Calculated properties

- orthorhombic Ho2 Pt1 (Pnma): GGA-PBEsol shear modulus 26 GPa, Young's modulus 70 GPa